DFT results

Ga/Nb co-substituted Pca2₁ HfO2 (Ga on 12.5% of cation sites, Nb on 12.5% of cation sites), fully relaxed Hf24Ga4Nb4O64 supercell, one special quasi-random structure; HSE06 on r²SCAN+rVV10 geometries (remark: not checked against measurements); calculated band gap (counting any defect levels): 4.53 eV
gas-phase reaction InCp + H2O → In(OH) + CpH; transition-state theory on ωB97M(2)//PBE0-D3(BJ) (remark: not checked against measurements; the barrier from the reactants' complex may be much higher); log10 of the rate per molecule in s⁻¹ under 100 Pa of the co-reactant (200 °C): -4.9; log10 of the rate per molecule in s⁻¹ under 100 Pa of the co-reactant (300 °C): -3.5; log10 of the rate per molecule in s⁻¹ under 100 Pa of the co-reactant (400 °C): -2.5
a-InZnO (In:Zn = 1:2), In atom (with a share of the trapped electrons; neighbours O at 2.15, 2.16, 2.16, 2.33 and 2.37 Å; nearest metal Zn at 2.76 Å; 2.1 Å from the defect) at an O vacancy (charge 0; the missing O was bonded to 2 In and 2 Zn; nearest metals Zn at 1.7 Å, In at 1.8 Å, In at 2.1 Å, Zn at 2.9 Å and Zn at 3.5 Å); r²SCAN (remark: such values missed their lab check, which had only other elements; a learned potential made the glass; it may ionize in a larger cell); quadrupole coupling C_Q of ¹¹⁵In: -48 MHz; field-gradient asymmetry η: 0.27
a-InZnO (In:Zn = 2:1), O atom (bonded to 4 In; 3.94 Å from the defect) at interstitial H (charge +1; as a hydroxyl; nearest metals Zn at 2.4 Å, Zn at 2.5 Å, In at 2.6 Å, In at 2.7 Å and In at 2.9 Å); HSE06 on r²SCAN geometries (remark: such values missed their lab check; a learned potential made the glass); quadrupole coupling C_Q of ¹⁷O: 1.61 MHz
adjacent top–bottom S vacancy pair in free-standing monolayer 1T-ZrS2; dielectric-dependent range-separated hybrid r²SCAN (remark: a shallow level, mostly set by the cell's size; depends on the cell's size; the same atoms are lower as another defect; such values missed their lab check); transition level above valence band (+1/0): 2.19 eV; transition level below conduction band (+1/0): 0.67 eV; transition level relative to the vacuum level (+1/0): -5.32 eV
LaPt (space group Cmcm); TASK (remark: not checked against measurements); ballistic conductance per area (across the (111) plane): 0.736 ×10¹⁵ S/m²; ballistic conductance per area (mean over all planes): 0.684 ×10¹⁵ S/m²
Y-O bond breaking by HF(aq) plus H3O⁺(aq) in Y2O3 modeled as an Y(OH)F(H2O)-OY(OH)2(H2O) cluster, pathway with the new ligand coordinating to the metal first, 3 additional explicit waters, preformed etchant complex at 1 mol/L; ωB97M-V/SMD//B3LYP-D4 (remark: this method missed its lab check; includes the metal's uptake of water; the metal may hold too few waters; forms with a further bridge, which can be much lower, were left out); electronic energy of the reactant complex relative to the separated reactants: -277.5 kJ/mol; electronic energy of the first transition state relative to the separated reactants (Y-F forms): -264.6 kJ/mol; electronic energy of the intermediate relative to the separated reactants (with the bond whole and a new group other than water on the metal): -306.3 kJ/mol; electronic energy of the second transition state relative to the separated reactants (Y-O breaks): -260.8 kJ/mol; electronic energy of the product complex relative to the separated reactants: -264.3 kJ/mol
tin ad-atom on a free-standing GaS sheet one layer thick; rev-vdW-DF2; most stable charge with Fermi level in mid gap: 1 e
single Mo adatom on the Cu_0.75Ga_0.25 top layer of Cu(100); r²SCAN+rVV10 (remark: the adatom is metastable, as it's lower once it enters or rearranges the surface; the added element's arrangement is assumed); energy change on exchange with a surface atom: -0.784 eV
elementary step cyclo[C(CCH2)CHCH(O)CHCHCH]* → cyclo[C(CCH)CHCH(O)CHCHCH]* + H* on the Mo(111) surface; rev-vdW-DF2; C-H distance in the transition state (breaking bond): 1.50 Å; magnitude of the transition state's imaginary frequency (rigid slab): 1061 cm-1; net Bader charge on the adsorbate in the transition state: -2.54 e; zero-point correction to the forward barrier: -0.22 eV
surface reaction SiF3I_ads → SiF3_ads + I_ads on NiSi(111), Ni/Si termination; r²SCAN+rVV10//rev-vdW-DF2 (remark: the same calculation in rev-vdW-DF2 missed its lab check); activation barrier from the adsorbed reactant: 0.36 eV; energy of the transition state relative to the gas-phase reactant: -0.08 eV
(110)-oriented silicon with hydrogen surface termination outside the reaction site, band of the rock of NH2 bonded to Si (one mode per cell) at the reacting site after the step NH3(g) → NH2* + H* (at two bonded surface atoms (bare Si and bare Si)), slab model with a cell area of 1.3 nm²; r²SCAN+rVV10 (remark: the product may have lower forms); harmonic wavenumber: 838 cm-1; harmonic wavenumber with D in place of H: 647 cm-1
tetragonal (P42/nmc) HfO2 co-doped with Gd on 12.5% and Ce on 6.25% of the cation sites, with compensating vacancies on 3.12% of the O sites, fully relaxed Hf26Gd4Ce2O62 supercell, one special quasi-random structure; HSE06 (remark: not checked against measurements; the tetragonal cell is distorted, and is tetragonal only on average; 4f levels left out); calculated band gap (counting any defect levels): 3.68 eV
Y in place of Hf paired with a vacancy of O at the 180° domain wall on (010) in polar orthorhombic (Pca21) Hf0.5Zr0.5O2, with the tetragonal pattern reversed and the polar layers in register, which is locally Pbca, cations ordered in planes that alternate along c, charge +1, defect at (0, 0, 0) and (-0.25, -0.25, 0.25) of the non-polar parent's cell, 3-fold O site, one defect per 53 Å² of wall, wall moving with oxygen crossing the cation plane; PBEsol on r²SCAN+rVV10 geometries (remark: not checked against measurements); barrier for the same area of wall without the defect: 0.729 eV
non-crystalline HfO2 with 6.7 surface OH groups per square nanometer, reaction O-[C3H9Si]* + HfCp2Cl2 → O-Hf(C5H5)2Cl* + [C3H9Si]Cl (HfCp2Cl2 = dichlorobis(cyclopentadienyl)hafnium) at a full inhibitor layer of (dimethylamino)trimethylsilane (bound by SiMe3(NMe2) + H* → SiC3H9* + C2H7N; 2.5 per nm²), 1.19 nm² periodic slab model; optB88-vdW//r²SCAN+rVV10 (remark: not checked against measurements; one patch of a glass that a learned potential made); reaction energy (from the separated reactants to the separated products): 0.05 eV
HfZrO4 (space group #7), F–F defect pair (F_{O}–F_{O}), chemically ordered alloy, most stable configuration at every charge state; DD-r²SCAN (remark: not checked against measurements); lowest principal value of the elastic dipole (positive if it expands the crystal) (charge -2, Fermi level at the valence band top): -4.1 eV; middle principal value of the elastic dipole (positive if it expands the crystal) (charge -2, Fermi level at the valence band top): 9.2 eV; highest principal value of the elastic dipole (positive if it expands the crystal) (charge -2, Fermi level at the valence band top): 19.0 eV